DFT results

We ran ωB97X-D3(BJ) on the transition state of the gas-phase oxygen transfer Ir(acac)(CO)2 + N2O → IrO(acac)(CO)2 + N2 (singlet path, step 2 of 2; acac: acetylacetonate) and found that its interatomic distance R(N-O) for the bond cleaved during the reaction is 1.62 angstrom, its Mayer bond order (MBO) of the N–O bond cleaved during the reaction is 0.58, its iridium–oxygen distance for the bond that the reaction forms is 2.19 angstrom and its Mayer bond order of the Ir–O bond formed in the reaction is 0.53.

When the reactant complex of the gas-phase oxygen transfer RhCl3 + N2O → RhOCl3 + N2 (singlet) is calculated with ωB97X-D3(BJ), the interatomic distance R(N-O) for the bond cleaved during the reaction is 1.20 angstrom, the Mayer bond order (MBO) of the N–O bond cleaved during the reaction is 1.39, the rhodium–oxygen distance for the bond that the reaction forms is 2.26 angstrom and the Mayer bond order of the Rh–O bond formed in the reaction is 0.23.

When gaseous F3NO (name: trifluoramine oxide) is calculated with ωB97X-D3(BJ), the N–O distance is 1.156 angstrom, the central atom–ligand distance d(N–F) is 1.415 angstrom, the angle F-N-F is 101 ° and the bond angle ∠(F–N–O) is 117 °.

We ran ωB97X-D3(BJ) on the transition state of the gas-phase oxygen transfer MoCp2 + N2O → MoOCp2 + N2 (triplet path) and found that its interatomic distance R(N-O) of the cleaving bond is 1.49 angstrom, its N-O Mayer bond order (breaking bond) is 0.80, its Mo-O distance (forming bond) is 2.05 angstrom and its Mo–O Mayer bond order (forming bond) is 0.67.

We ran ωB97X-D3(BJ) on the transition state of the gas-phase oxygen transfer Ru(PhEt) + N2O → RuO(PhEt) + N2 (triplet path, step 2 of 2; PhEt: ethylbenzene) and found that its interatomic distance R(N-O) for the bond cleaved during the reaction is 1.55 angstrom, its Mayer bond order (MBO) of the N–O bond cleaved during the reaction is 0.76, its ruthenium–oxygen distance for the bond that the reaction forms is 1.98 angstrom and its Mayer bond order of the Ru–O bond formed in the reaction is 0.65.

We ran ωB97X-D3(BJ) on the reactant complex of the gas-phase oxygen transfer Ru(PhEt) + N2O → RuO(PhEt) + N2 (triplet; PhEt: ethylbenzene) and found that its interatomic distance R(N-O) for the bond cleaved during the reaction is 1.35 angstrom, its Mayer bond order (MBO) of the N–O bond cleaved during the reaction is 1.07, its ruthenium–oxygen distance for the bond that the reaction forms is 2.07 angstrom and its Mayer bond order of the Ru–O bond formed in the reaction is 0.49.

When the transition state of the gas-phase oxygen transfer RhCl(CO) + N2O → RhOCl(CO) + N2 (triplet path) is calculated with ωB97X-D3(BJ), the interatomic distance R(N-O) of the cleaving bond is 1.26 angstrom, the N-O Mayer bond order (breaking bond) is 1.14, the Rh-O distance (forming bond) is 2.11 angstrom and the Rh–O Mayer bond order (forming bond) is 0.40.

When gaseous N(OH)⁻ (doublet, anion of: hydroxonitrogen) is calculated with ωB97X-D3(BJ) (remark: more diffuse functions might bind the anion more; the ion is at best metastable), the N–O distance is 1.441 angstrom.